First-principles data

Calculations on the reaction Si3H8* → SiH3SiH2SiH2* + H* on Si-terminated NbSi2(10-12) precovered with 7.8 CH3O per nm² (1.53 nm² cell) with harmonic transition-state theory on RPBE//rev-vdW-DF2 (remark: the surface itself rearranges; the layer rearranges into a higher form than its reference, and a lower one may exist; the barrier may be too high, as the path starts above the reactants' lowest state) yield a log10 of the backward rate constant in s⁻¹ (300 °C, per site at unit coverages) of 3.2. With harmonic transition-state theory on r2SCAN+rVV10//rev-vdW-DF2, we obtain for the bond-breaking step N2H4* → NH2NH* + hydrogen adatom on molybdenum (321) with a preadsorbed (CH3)3CN density of 3.0 nm⁻² (surface cell area 1.67 nm²) (remark: the same calculation in rev-vdW-DF2 missed its lab check on clean surfaces' barriers; the layer rearranges into a lower form than its reference; the layer has a lower arrangement that the search missed; the search may have missed a lower arrangement of the layer) a log10 of the backward rate constant in s⁻¹ (300 °C, per site at unit coverages) of -1.2. Calculations on the reaction Ru(PhEt)(chd)* → Ru(cyclo[C(CHCH3)CHCHCHCHCH])(chd)* + H* on Ru(0001) (PhEt: ethylbenzene, chd: 1,3-cyclohexadiene) with harmonic transition-state theory on rev-vdW-DF2 (remark: this method missed its lab check on barriers; an adsorbate's ring lies on the surface, and has nearly left its metal) yield a log10 of the backward rate constant in s⁻¹ (300 °C, per site at unit coverages) of -12.4. With harmonic transition-state theory on optB88-vdW//rev-vdW-DF2, we obtain for the reaction NiCl2* + SiH3* → NiCl* + SiH3Cl* on Ni/Si-terminated NiSi(010) (axes b < a < c) (remark: the same calculation in rev-vdW-DF2 missed its lab check on barriers) a log10 of the backward rate constant in s⁻¹ (300 °C, per site at unit coverages) of 8.7. Calculations on Si2H6* → SiH3SiH2* + H* on CoSi(100) (Co/Si-terminated) with 0.6 nm⁻² of preadsorbed 1,4-diisopropyl-1,4-diazabutadiene (1.56 nm² cell, iPr-dad: 1,4-diisopropyl-1,4-diazabutadiene) with harmonic transition-state theory on r2SCAN+rVV10//rev-vdW-DF2 (remark: the same calculation in rev-vdW-DF2 missed its lab check on clean surfaces' barriers; the slab's lower magnetic state isn't used) yield a log10 of the backward rate constant in s⁻¹ (300 °C, per site at unit coverages) of 4.2 and a log10 of the reaction probability per collision from the gas (300 °C, if the layer doesn't block it) of 0.0. With harmonic transition-state theory on r2SCAN+rVV10//rev-vdW-DF2, we obtain for I transfer to the surface (SiH2I2* → SiH2I* + I*) on the Si-terminated (112) slab of tetragonal WSi2 with a preadsorbed Br layer of 6.4 atoms nm⁻² (surface cell area 1.24 nm²) (remark: the same calculation in rev-vdW-DF2 missed its lab check on clean surfaces' barriers; the surface itself rearranges; the layer rearranges into a higher form than its reference, and a lower one may exist; the layer has a lower arrangement that the search missed) a log10 of the backward rate constant in s⁻¹ (300 °C, per site at unit coverages) of -0.9. Calculations on the reaction Al(Me-amd)(C2H5)2* → Al(C2H5)2* + Me-amd* on Al/Cu-terminated θ-CuAl2(101) (Me-amd: N,N'-dimethylacetamidinate) with harmonic transition-state theory on RPBE//rev-vdW-DF2 yield a log10 of the backward rate constant in s⁻¹ (300 °C, per site at unit coverages) of 10.1 and a log10 of the reaction probability per collision from the gas (300 °C) of -10.7. Calculations on Al–Cp bond cleavage in CpAl(CH3CH(CH2)CH3)2* yielding Al(CH3CH(CH2)CH3)2* and surface-bound Cp on the Al/Ru termination of RuAl(110) with harmonic transition-state theory on optB88-vdW//rev-vdW-DF2 (remark: the same calculation in rev-vdW-DF2 missed its lab check on barriers) yield a log10 of the backward rate constant in s⁻¹ (300 °C, per site at unit coverages) of 8.3 and a log10 of the reaction probability per collision from the gas (300 °C) of 0.0. With harmonic transition-state theory on RPBE//rev-vdW-DF2, we obtain for the reaction Si3H8* → SiH3SiH2* + SiH3* on Si-terminated PtSi(011) (axes b < a < c) precovered with 6.3 Cl per nm² (surface cell area 1.58 nm²) (remark: the surface itself rearranges) a log10 of the backward rate constant in s⁻¹ (300 °C, per site at unit coverages) of 0.0. With harmonic transition-state theory on rev-vdW-DF2, we obtain for the dissociation of adsorbed SiH2Cl2 into adsorbed SiH2Cl and Cl on the Si-terminated C54-TiSi2(111) surface precovered with 1.7 C6H6/nm² (surface cell area 1.82 nm²) (remark: this method missed its lab check on clean surfaces' barriers; the saddle has no imaginary mode on a rigid slab) a log10 of the backward rate constant in s⁻¹ (300 °C, per site at unit coverages) of 7.3 and a log10 of the reaction probability per collision from the gas (300 °C, if the layer doesn't block it) of -0.2. Calculations on the reaction SiHCl3* → SiHCl2* + Cl* on Si-terminated CoSi2(111) precovered with 6.3 CH2CHCH2 per nm² (surface cell area 1.12 nm²) with harmonic transition-state theory on r2SCAN+rVV10//rev-vdW-DF2 (remark: the same calculation in rev-vdW-DF2 missed its lab check on clean surfaces' barriers; the surface itself rearranges; the layer rearranges into a higher form than its reference, and a lower one may exist; an adsorbed state may be short-lived; the search may have missed a lower arrangement of the layer; the barrier may be too low, as DFT didn't follow the whole path) yield a log10 of the backward rate constant in s⁻¹ (300 °C, per site at unit coverages) of -7.3. With harmonic transition-state theory on optB88-vdW//rev-vdW-DF2, we obtain for the reaction Co(Cp)* + O* → Co(cyclo[CCHCHCHCH])* + OH* on Co(0001) (remark: the same calculation in rev-vdW-DF2 missed its lab check on barriers; an adsorbate's ring lies on the surface, and has nearly left its metal) a log10 of the backward rate constant in s⁻¹ (300 °C, per site at unit coverages) of 5.0. With harmonic transition-state theory on rev-vdW-DF2, we obtain for the reaction Si3H8* → SiH3SiHSiH3* + H* on Si-terminated Mo3Si(110) precovered with 3.0 CO per nm² (1.35 nm² cell) (remark: this method missed its lab check on clean surfaces' barriers; an adsorbate has partly split) a log10 of the backward rate constant in s⁻¹ (300 °C, per site at unit coverages) of 7.1. Calculations on the bond-breaking step CH3CH2OH* → CH3CHOH* + hydrogen adatom on iridium (111) with a preadsorbed CO density of 7.8 nm⁻² (surface cell area 1.03 nm²) with harmonic transition-state theory on RPBE//rev-vdW-DF2 (remark: the layer rearranges into a higher form than its reference, and a lower one may exist) yield a log10 of the backward rate constant in s⁻¹ (300 °C, per site at unit coverages) of 7.7 and a log10 of the reaction probability per collision from the gas (300 °C, if the layer doesn't block it) of -22.5. With harmonic transition-state theory on rev-vdW-DF2, we obtain for the reaction Rh(hfac)(CO)2* → Rh(CO)2* + hfac* on Rh(111) (hfac: hexafluoroacetylacetonate) (remark: this method missed its lab check on barriers; a ligand is bound by another atom than usual) a log10 of the backward rate constant in s⁻¹ (300 °C, per site at unit coverages) of 6.7. Calculations on the surface reaction Hf(NH3)I_ads → Hf(NH3)_ads + I_ads on HfN(100), Hf/N termination with harmonic transition-state theory on optB88-vdW//rev-vdW-DF2 (remark: the same calculation in rev-vdW-DF2 missed its lab check on barriers; a lower minimum than the products' lies just after the saddle) yield a log10 of the backward rate constant in s⁻¹ (300 °C, per site at unit coverages) of 13.1. With harmonic transition-state theory on r2SCAN+rVV10//rev-vdW-DF2, we obtain for the reaction Si3H8* → SiH3SiH2* + SiH3* on Ni-terminated δ-Ni2Si(100) (axes b < a < c) precovered with 5.7 CO per nm² (surface cell area 1.05 nm²) (remark: the same calculation in rev-vdW-DF2 missed its lab check on clean surfaces' barriers; the layer rearranges into a higher form than its reference, and a lower one may exist; the barrier may be too high, as the path starts above the reactants' lowest state) a log10 of the backward rate constant in s⁻¹ (300 °C, per site at unit coverages) of -8.5. With harmonic transition-state theory on RPBE//rev-vdW-DF2, we obtain for the reaction SiHCl3* → SiHCl2* + Cl* on Si-terminated tetragonal MoSi2(112) precovered with 14.5 F per nm² (1.24 nm² cell) (remark: the surface itself rearranges; the layer rearranges into a higher form than its reference, and a lower one may exist; an adsorbed state may be short-lived; the layer has a lower arrangement that the search missed; may include a further rebuilding of the surface) a log10 of the backward rate constant in s⁻¹ (300 °C, per site at unit coverages) of -9.6. Calculations on the reaction AlH(CH3)2Cl* + NiCl* → Al(CH3)2Cl* + NiHCl* on the Al-terminated NiAl(100) surface with harmonic transition-state theory on RPBE//rev-vdW-DF2 (remark: further bonds break past the saddle) yield a log10 of the backward rate constant in s⁻¹ (300 °C, per site at unit coverages) of 5.3. Calculations on surface AlH(CH3)2 splitting into AlH(CH3) and CH3, all adsorbed, on Al/Sc-terminated Al3Sc(111) precovered with 8.6 CH3 per nm² (surface cell area 1.16 nm²) with harmonic transition-state theory on rev-vdW-DF2 (remark: this method missed its lab check on clean surfaces' barriers; the layer rearranges into a higher form than its reference, and a lower one may exist) yield a log10 of the backward rate constant in s⁻¹ (300 °C, per site at unit coverages) of 8.0. Calculations on the reaction ScCp3* + H* → ScCp2* + CpH* on Sc/Si-terminated ScSi(010) (axes c < a < b) with harmonic transition-state theory on RPBE//rev-vdW-DF2 (remark: the barrier may be far too high, as the path may not begin at the reactant's lowest pose; only an estimate, as no saddle converged) yield a log10 of the backward rate constant in s⁻¹ (300 °C, per site at unit coverages) of 6.1. With harmonic transition-state theory on optB88-vdW//rev-vdW-DF2, we obtain for the reaction SiH3CH3* → SiH2CH3* + H* on Si-terminated TaSi2(10-12) precovered with 3.9 N(CH3)2 per nm² (surface cell area 1.53 nm²) (remark: the same calculation in rev-vdW-DF2 missed its lab check on clean surfaces' barriers; the surface itself rearranges; the layer rearranges into a higher form than its reference, and a lower one may exist; getting through the layer probably has a higher barrier) a log10 of the backward rate constant in s⁻¹ (300 °C, per site at unit coverages) of 5.4 and a log10 of the reaction probability per collision from the gas (300 °C, if the layer doesn't block it) of -2.8. Calculations on the reaction CHC* → CH* + C* on Ru/Si-terminated CsCl-type RuSi(110) precovered with 14.4 Si per nm² (surface cell area 0.97 nm²) with harmonic transition-state theory on RPBE//rev-vdW-DF2 (remark: the surface itself rearranges; an adsorbed state may be short-lived) yield a log10 of the backward rate constant in s⁻¹ (300 °C, per site at unit coverages) of -10.4. With harmonic transition-state theory on r2SCAN+rVV10//rev-vdW-DF2, we obtain for the reaction SiH3CH3* → CH3* + SiH3* on Si-terminated IrSi(011) (axes b < a < c) precovered with 4.4 PF3 per nm² (surface cell area 1.57 nm²) (remark: the same calculation in rev-vdW-DF2 missed its lab check on clean surfaces' barriers; an adsorbed state may be short-lived) a log10 of the backward rate constant in s⁻¹ (300 °C, per site at unit coverages) of -9.2. Calculations on the reaction SiH3CH3* → CH3* + SiH3* on Si-terminated MnP-type RhSi(011) (axes b < a < c) precovered with 8.8 Cl per nm² (surface cell area 1.58 nm²) with harmonic transition-state theory on RPBE//rev-vdW-DF2 (remark: the saddle has no imaginary mode on a rigid slab) yield a log10 of the backward rate constant in s⁻¹ (300 °C, per site at unit coverages) of 3.2 and a log10 of the reaction probability per collision from the gas (300 °C, if the layer doesn't block it) of -24.3. Calculations on the reaction BBr3* → BBr2* + Br* on W(110) with harmonic transition-state theory on r2SCAN+rVV10//rev-vdW-DF2 (remark: the same calculation in rev-vdW-DF2 missed its lab check on barriers; the saddle is mainly another motion than the bond's breaking) yield a log10 of the backward rate constant in s⁻¹ (300 °C, per site at unit coverages) of -18.3. With harmonic transition-state theory on rev-vdW-DF2, we obtain for the reaction Ni(PF3)3* → Ni(PF3)2* + PF3* on Al-terminated Ni2Al3(10-11) (remark: this method missed its lab check on barriers; an adsorbate has partly split; no saddle was found on the path) a log10 of the backward rate constant in s⁻¹ (300 °C, per site at unit coverages) of -4.8. Calculations on the reaction Pt(MeCp)(CH3)3* + H* → Pt(MeCp)(CH3)2* + CH4* on Pt(111) with harmonic transition-state theory on RPBE//rev-vdW-DF2 (remark: an adsorbate's ring lies on the surface, and has nearly left its metal) yield a log10 of the backward rate constant in s⁻¹ (300 °C, per site at unit coverages) of -12.1. With harmonic transition-state theory on rev-vdW-DF2, we obtain for the reaction Ta((CH3)3CN)(N(CH3)2)3(NH3)* → Ta((CH3)3CN)(N(CH3)2)2(NH3)* + N(CH3)2* on N-terminated ε-TaN(10-11) (remark: this method missed its lab check on barriers) a log10 of the backward rate constant in s⁻¹ (300 °C, per site at unit coverages) of -7.7.